We ran r2SCAN meta-GGA on orthorhombic MgZnO<sub>2</sub> (No. 26) and found that its second-order elastic constant C<sub>44</sub> is 46.7 GPa, its second-order elastic constant C<sub>55</sub> is 46.5 GPa and its second-order elastic constant C<sub>66</sub> is 44.9 GPa.
When tetragonal MnSnRuO<sub>6</sub> (No. 102) is calculated with PBEsol+U, the second-order elastic constant C<sub>11</sub> is 265 GPa, the second-order elastic constant C<sub>12</sub> is 195 GPa, the second-order elastic constant C<sub>13</sub> is 151 GPa, the second-order elastic constant C<sub>33</sub> is 456 GPa, the second-order elastic constant C<sub>44</sub> is 108 GPa and the second-order elastic constant C<sub>66</sub> is 208 GPa.
When tetragonal AgInSiSe<sub>4</sub> (No. 82) is calculated with r2SCAN+rVV10 and r2SCAN, the second-order elastic constant C<sub>16</sub> is 1.9 GPa.
We ran r2SCAN meta-GGA on tetragonal Cd<sub>2</sub>GeSiP<sub>4</sub> (No. 82) and found that its second-order elastic constant C<sub>11</sub> is 120 GPa, its second-order elastic constant C<sub>12</sub> is 56.2 GPa, its second-order elastic constant C<sub>13</sub> is 62.7 GPa, its second-order elastic constant C<sub>33</sub> is 104 GPa, its second-order elastic constant C<sub>44</sub> is 54.7 GPa and its second-order elastic constant C<sub>66</sub> is 51.8 GPa.
When orthorhombic BaO<sub>3</sub> (No. 41) is calculated with r2SCAN meta-GGA, the second-order elastic constant C<sub>44</sub> is 11.4 GPa, the second-order elastic constant C<sub>55</sub> is 19.7 GPa and the second-order elastic constant C<sub>66</sub> is 22.9 GPa.
We ran r2SCAN+rVV10 and r2SCAN on orthorhombic Mg<sub>2</sub>CdSeS<sub>2</sub> (No. 36) and found that its second-order elastic constant C<sub>11</sub> is 84.1 GPa, its second-order elastic constant C<sub>12</sub> is 49.3 GPa, its second-order elastic constant C<sub>13</sub> is 42.5 GPa, its second-order elastic constant C<sub>22</sub> is 83.0 GPa, its second-order elastic constant C<sub>23</sub> is 42.2 GPa and its second-order elastic constant C<sub>33</sub> is 88.4 GPa.
We ran r2SCAN+U and HSE06 on orthorhombic La<sub>3</sub>MnO<sub>6</sub> (No. 36) and found that its second-order elastic constant C<sub>11</sub> is 175 GPa, its second-order elastic constant C<sub>12</sub> is 63.7 GPa, its second-order elastic constant C<sub>13</sub> is 82.2 GPa, its second-order elastic constant C<sub>22</sub> is 158 GPa, its second-order elastic constant C<sub>23</sub> is 65.2 GPa and its second-order elastic constant C<sub>33</sub> is 219 GPa.
When Ag2HgSiSe2S2 (C2) is calculated with r2SCAN meta-GGA, the second-order elastic constant C<sub>11</sub> is 64.2 GPa, the second-order elastic constant C<sub>12</sub> is 40.0 GPa, the second-order elastic constant C<sub>13</sub> is 37.6 GPa, the second-order elastic constant C<sub>22</sub> is 60.9 GPa, the second-order elastic constant C<sub>23</sub> is 44.1 GPa and the second-order elastic constant C<sub>33</sub> is 72.7 GPa.
We ran r2SCAN+U and HSE06 on orthorhombic Sr<sub>2</sub>FeGaO<sub>5</sub> (No. 36) and found that its second-order elastic constant C<sub>44</sub> is 61.9 GPa, its second-order elastic constant C<sub>55</sub> is 58.1 GPa and its second-order elastic constant C<sub>66</sub> is 68.1 GPa.
We ran r2SCAN+U and HSE06 on monoclinic GeV<sub>3</sub>O<sub>9</sub> (No. 9) and found that its second-order elastic constant C<sub>46</sub> is 1.3 GPa.
We ran r2SCAN meta-GGA on orthorhombic Rb<sub>2</sub>LiVO<sub>4</sub> (No. 36) and found that its second-order elastic constant C<sub>44</sub> is 9.6 GPa, its second-order elastic constant C<sub>55</sub> is 1.7 GPa and its second-order elastic constant C<sub>66</sub> is 6.4 GPa.
We ran r2SCAN+rVV10 and r2SCAN on monoclinic Cd<sub>2</sub>Sn<sub>2</sub>SbP<sub>3</sub> (No. 5) and found that its second-order elastic constant C<sub>44</sub> is 36.0 GPa, its second-order elastic constant C<sub>55</sub> is 24.5 GPa, its second-order elastic constant C<sub>66</sub> is 37.4 GPa, its second-order elastic constant C<sub>15</sub> is -10.9 GPa, its second-order elastic constant C<sub>25</sub> is 0.5 GPa and its second-order elastic constant C<sub>35</sub> is 8.5 GPa.